First-principles data

a-Si3N4 with 4.3 NH2/nm² and 4.3 NH/nm², reaction Ru(tmm)(CO)3 → Ru(tmm)(CO)2* + CO (Ru(tmm)(CO)3 = tricarbonyl(trimethylenemethane)ruthenium) at a full inhibitor layer of CF3COOH (bound by CF3COOH + NH2* → C2O2F3* + NH3; 3.4 per nm²), supercell area 1.16 nm², p_gas = 10 Pa by transition-state theory on ωB97M-V//r2SCAN+rVV10 (remark: not checked against measurements; its edge-sharing tetrahedra may be unusually reactive; one patch of a glass that a learned potential made; the slab has a lower form; with estimated vibrations) -> log10 of the rate constant of the reaction from the adsorbed state in s⁻¹ (250 °C) -5.3
amorphous SiO2 film surface with an areal OH density of 4.1/nm², reaction [CHO2]* + Hf(NMe2)4 → NMe2* + [CHO2]Hf(NMe2)3 (Hf(NMe2)4 = tetrakis(dimethylamido)hafnium) at a full inhibitor layer of HCOOH (bound by HCOOH + OH* → CHO2* + H2O; 4.1 per nm²), supercell area 1.45 nm², p_gas = 10 Pa by transition-state theory on rev-vdW-DF2//r2SCAN+rVV10 (remark: not checked against measurements; an unconfirmed saddle; one patch of a glass that a learned potential made; the slab has a lower form; with estimated vibrations) -> log10 of the rate constant of the reaction from the adsorbed state in s⁻¹ (250 °C) 2.0
amorphous HfO2 film surface with an areal OH density of 6.7/nm², reaction [CH3O3S]* + HfCp(NMe2)3 → NMe2* + [CH3O3S]Hf(C5H5)(NMe2)2* (HfCp(NMe2)3 = (cyclopentadienyl)tris(dimethylamido)hafnium) at a full inhibitor layer of methanesulfonic acid (bound by MeSO3H + OH* → CH3SO3* + H2O; 4.2 per nm²), less one molecule per cell,, supercell area 1.19 nm², p_gas = 10 Pa by transition-state theory on optB88-vdW//r2SCAN+rVV10 (remark: not checked against measurements; from a constrained structure, not a true saddle; one patch of a glass that a learned potential made; the reference layer relaxed to a lower form; with estimated vibrations) -> log10 of the rate constant of the reaction from the adsorbed state in s⁻¹ (250 °C) -9.2
amorphous Al2O3 film surface with an areal OH density of 7.2/nm², reaction aniline → NHPh* + H* (by N-H scission), supercell area 1.11 nm², p_gas = 10 Pa by transition-state theory on HSE06-D3(BJ)//r2SCAN+rVV10 (remark: r2SCAN+rVV10 missed its lab check on sticking probabilities; one patch of a glass that a learned potential made; other bonds change too; the slab has a lower form; with estimated vibrations) -> log10 of the rate constant of the reaction from the adsorbed state in s⁻¹ (250 °C) 1.1
bare Ru(0001), reaction [C6H17N2Si]* + Ta(NMe2)5 → NMe2* + [C6H17N2Si]Ta(NMe2)4* (Ta(NMe2)5 = pentakis(dimethylamido)tantalum) at a full inhibitor layer of bis(dimethylamino)dimethylsilane (bound by SiMe2(NMe2)2 → SiC6H17N2* + ½ H2; 1.9 per nm²), less one molecule per cell,, 1.57 nm² cell, gas at 10 Pa by transition-state theory on optB88-vdW//r2SCAN+rVV10 (remark: not checked against measurements; a structure isn't fully relaxed; from a constrained structure, not a true saddle; with estimated vibrations) -> log10 of the rate constant of the reaction from the adsorbed state in s⁻¹ (250 °C) -20.2
W (110), bare, reaction WCl5 → WCl4* + Cl* at a full inhibitor layer of acetylacetone (enol) (bound by Hacac → C5H7O2* + ½ H2; 2.7 per nm²), supercell area 1.48 nm², p_gas = 10 Pa by transition-state theory on optB88-vdW//r2SCAN+rVV10 (remark: not checked against measurements; from a constrained structure, not a true saddle; the adsorbed precursor is ionized, so this holds only at about one per cell; the top may be a constrained point on the way into the layer; with estimated vibrations) -> log10 of the rate constant of the reaction from the adsorbed state in s⁻¹ (400 °C) 1.7